Calculations on the reaction [C5H7O2]* + MoO2Cl2 → Cl* + [C5H7O2]MoO2Cl* at a full inhibitor layer of acetylacetone (enol) (bound by Hacac + OH* → C5H7O2* + H2O; 2.8 per nm²), less one molecule per cell, on wurtzite CoO(0001) with 5.7 bridging OH per nm² (a model of cobalt's native oxide) (1.40 nm² cell) with r2SCAN+rVV10 yield a net Bader charge of the reacting Co atom at the TS of 1.35 e, a net Bader charge of the reacting O atom at the TS of -1.24 e, a net Bader charge of the reacting Mo atom at the TS of 2.59 e and a net Bader charge of the reacting Cl atom at the TS of -0.66 e. Calculations on the reaction CoCp2 → C10H9Co* + H* (by C-H scission; CoCp2 = bis(cyclopentadienyl)cobalt) at a full inhibitor layer of butanethiol (bound by BuSH → C4H9S* + ½ H2; 6.1 per nm²), less one molecule per cell, on pristine Co(0001) (simulation cell cross-section 1.47 nm²) with r2SCAN+rVV10 (remark: an unconfirmed saddle) yield a net Bader charge of the reacting Co atom at the TS of 0.09 e, a net Bader charge of the reacting C atom at the TS of -0.30 e and a net Bader charge of the reacting H atom at the TS of -0.08 e. With r2SCAN+rVV10, we obtain for the reaction Co(C5H5)* + H2 → CoH* + CpH on amorphous Si3N4 with 4.3 NH2 and 4.3 NH per nm², carrying the product of N-H* + CoCp2 → N-Co(C5H5)* + CpH (1.16 nm² cell) (remark: one patch of a glass that a learned potential made; the precursor's own reaction is doubtful; the reference surface relaxed to a lower form; the slab has a lower form) a net Bader charge of the reacting Co atom at the TS of 0.81 e. With r2SCAN+rVV10, we obtain for the reaction Co(CO)2* + H2 → Co(CO)(H2)* + CO (with the co-reactant's H-H bond parted) on methylated amorphous SiO2 (a model of SiOCH), with 2.8 Si-CH3 and 1.4 OH per nm², carrying the product of O-H* + CoCp(CO)2 → O-Co(CO)2* + CpH (simulation cell cross-section 1.45 nm²) (remark: one patch of a glass that a learned potential made; the saddle covers only an earlier part of the step; the slab may have a lower form) a net Bader charge of the reacting Co atom at the TS of 0.82 e and a net Bader charge of the reacting C atom at the TS of 1.08 e.